Calculated properties

DFT (PBEsol) gives Ca2H3NO6 (P-62m) (remark: doubtful: the cell is unstable against strain in DFT) a polycrystalline Young's modulus (Hill) of 73.38 GPa, a Poisson's ratio (Voigt–Reuss–Hill average) of 0.321, a polycrystalline longitudinal elastic wave velocity vl of 6.178 km/s, an isotropic aggregate VS of 3.171 km/s and a Debye temperature (elastic) of 496.1 K.

DFT (PBE) predicts that Fe3Ge (Fm-3m) (remark: doubtful) has a polycrystalline Young's modulus (Hill) of 155.2 GPa.

DFT (PBE) predicts that Mn (Im-3m) (remark: not the ground state; doubtful) has a polycrystalline Young's modulus (Hill) of 160.1 GPa, a single-crystal elastic constant C11 of 261.8 GPa and a Poisson's ratio (Voigt–Reuss–Hill average) of 0.392. Measurements on Mn (cubic) find a Young's modulus of 198 GPa. Measurements on Mn (α, complex cubic, I-43m) find a Poisson's ratio of 0.24.